formula	space group	theory	result
Ti3RuO8	Immm	r2SCAN+rVV10	elongation ratio of the Wulff shape 1.431; flatness of the equilibrium crystal shape 1.03; fractional area of the dominant set of symmetry-equivalent faces on the Wulff polyhedron 34 %; ⟨γ⟩_Wulff 1.26 J/m²; 5 nm particle formation energy -2.703 eV/atom
AlTaO4 (aluminum tantalum oxide)	Pbcn	r2SCAN	elongation ratio of the Wulff shape 1.07; flatness of the equilibrium crystal shape 1.02; fractional area of the dominant set of symmetry-equivalent faces on the Wulff polyhedron 28 %; ⟨γ⟩_Wulff 1.448 J/m²; 5 nm particle formation energy -3.103 eV/atom; sphericity of the Wulff shape 0.93
Zn2SnSiP4	I-4	r2SCAN+rVV10	elongation ratio of the Wulff shape 1.08; flatness of the equilibrium crystal shape 1; fractional area of the dominant set of symmetry-equivalent faces on the Wulff polyhedron 34 %; ⟨γ⟩_Wulff 1.09 J/m²; 5 nm particle formation energy -0.149 eV/atom; sphericity of the Wulff shape 0.96
Zr-Sn compound Zr5Sn4	P63/mcm	r2SCAN+rVV10	elongation ratio of the Wulff shape 1; flatness of the equilibrium crystal shape 1.1; fractional area of the dominant set of symmetry-equivalent faces on the Wulff polyhedron 49 %; ⟨γ⟩_Wulff 1.669 J/m²; 5 nm particle formation energy -0.406 eV/atom; sphericity of the Wulff shape 0.96
Na2Ti3O7	P21/m	r2SCAN	elongation ratio of the Wulff shape 1.21; flatness of the equilibrium crystal shape 1.41; fractional area of the dominant set of symmetry-equivalent faces on the Wulff polyhedron 39 %; ⟨γ⟩_Wulff 0.64 J/m²; 5 nm particle formation energy -2.949 eV/atom; sphericity of the Wulff shape 0.82
Hf3Ge2	P4/mbm	r2SCAN	elongation ratio of the Wulff shape 1.01; flatness of the equilibrium crystal shape 1; fractional area of the dominant set of symmetry-equivalent faces on the Wulff polyhedron 56 %; ⟨γ⟩_Wulff 1.93 J/m²; 5 nm particle formation energy -0.476 eV/atom; sphericity of the Wulff shape 0.96
Ba2CrMoO6	Fm-3m	r2SCAN	elongation ratio of the Wulff shape 1; flatness of the equilibrium crystal shape 1; ⟨γ⟩_Wulff 1.239 J/m²; 5 nm particle formation energy -2.615 eV/atom; sphericity of the Wulff shape 0.98
hexagonal VB2	-	r2SCAN	elongation ratio of the Wulff shape 1; flatness of the equilibrium crystal shape 1.11; ⟨γ⟩_Wulff 2.154 J/m²; 5 nm particle formation energy -0.632 eV/atom; sphericity of the Wulff shape 0.88
Ga3AlO6	P-1	r2SCAN+rVV10	elongation ratio of the Wulff shape 1.16; flatness of the equilibrium crystal shape 1.323; fractional area of the dominant set of symmetry-equivalent faces on the Wulff polyhedron 39 %; ⟨γ⟩_Wulff 1.21 J/m²; 5 nm particle formation energy -2.338 eV/atom; sphericity of the Wulff shape 0.83
Ti2AlN	P63/mmc	r2SCAN	elongation ratio of the Wulff shape 1.31; flatness of the equilibrium crystal shape 1; fractional area of the dominant set of symmetry-equivalent faces on the Wulff polyhedron 43.2 %; ⟨γ⟩_Wulff 2.08 J/m²; 5 nm particle formation energy -1.068 eV/atom; sphericity of the Wulff shape 0.92
Ti-Co-In compound Ti3Co2In3	P-62m	r2SCAN	elongation ratio of the Wulff shape 1.07; flatness of the equilibrium crystal shape 1; fractional area of the dominant set of symmetry-equivalent faces on the Wulff polyhedron 45.7 %; ⟨γ⟩_Wulff 1.53 J/m²; 5 nm particle formation energy -0.077 eV/atom; sphericity of the Wulff shape 0.94
HoNi2Si3	I4/mmm	r2SCAN	elongation ratio of the Wulff shape 1.15; flatness of the equilibrium crystal shape 1; ⟨γ⟩_Wulff 1.68 J/m²; 5 nm particle formation energy -0.524 eV/atom; sphericity of the Wulff shape 0.93
AgUF6	P42/mcm	r2SCAN	elongation ratio of the Wulff shape 1; flatness of the equilibrium crystal shape 1.35; ⟨γ⟩_Wulff 0.17 J/m²; 5 nm particle formation energy -3.157 eV/atom; sphericity of the Wulff shape 0.886
ordered CdTe0.5Se0.5	P-4m2	r2SCAN+rVV10	elongation ratio of the Wulff shape 1; flatness of the equilibrium crystal shape 1.01; fractional area of the dominant set of symmetry-equivalent faces on the Wulff polyhedron 64 %; ⟨γ⟩_Wulff 0.41 J/m²; 5 nm particle formation energy -0.503 eV/atom; sphericity of the Wulff shape 0.921
NaPd2Si2 (sodium palladium silicide)	I4/mmm	r2SCAN	elongation ratio of the Wulff shape 1; flatness of the equilibrium crystal shape 1.17; fractional area of the dominant set of symmetry-equivalent faces on the Wulff polyhedron 35.2 %; ⟨γ⟩_Wulff 0.92 J/m²; 5 nm particle formation energy -0.368 eV/atom; sphericity of the Wulff shape 0.95
La5Mo2O12	C2/m	r2SCAN	elongation ratio of the Wulff shape 1.29; flatness of the equilibrium crystal shape 1.22; fractional area of the dominant set of symmetry-equivalent faces on the Wulff polyhedron 56 %; ⟨γ⟩_Wulff 0.896 J/m²; 5 nm particle formation energy -3.146 eV/atom; sphericity of the Wulff shape 0.88